Formula  Space group  System  Theory  Remark  Work function φ [eV]
Al₅Si (10-10) surface  P-62m  4.2 Å film  r2SCAN meta-GGA  -  4.17
SrZn2Al2  I4/mmm  (100) surface, 6.3 Å film  DFT (PBEsol)  -  3.65
Ti₃Te  -  (111) surface slab, about 7 Å thick, with Sn for the outermost Ti  WC  -  3.89
Ta2Ni2GeSi  Pmc21  (010) surface, 21.2 Å film  MS-B86bl  -  4.16
TiTaCu (1 0 0) surface  P4/nmm  6.4 Å film  HSEsol  -  3.63
Ta₂NbC₃ (0 0 1) surface  Cmcm  4.4 Å film  r2SCAN meta-GGA  -  3.21
CeTeCl (1 0 0) surface  P4/nmm  4.4 Å film  PBEsol+D3(BJ)  doubtful  4.32
Ti2CoCu  P4mm  (110) surface, 4.3 Å film  r2SCAN+rVV10  -  4.26
Sr₂AgGe₂ (0 0 1) surface  C2/m  9.8 Å film  r2SCAN meta-GGA  -  3.02
Sc2BiSbO8  Cmmm  (100) surface, 10.0 Å film  LAK  -  7.49
CsCuF3  I4/mcm  (100) surface, 9.7 Å film  r2SCAN meta-GGA  -  5.75
AgIn₅  -  (010) surface slab, about 13 Å thick, with Ga for the outermost In  HSE06 hybrid DFT  doubtful  4.49
Au₃Ge₂ (0 1 0) surface  P-1  10.5 Å film  HSE06 hybrid DFT  -  4.63
SrIr₂As₂ (1 0 0) surface  I4/mmm  6.1 Å film  r2SCAN+SOC  -  4.17
ScNbB₃ (0 0 1) surface  Cmcm  7.8 Å film  HSE06 hybrid DFT  -  3.82
Sr₂AuIn₃ (0 1 0) surface  Cm  9.7 Å film  r2SCAN+SOC  -  3.66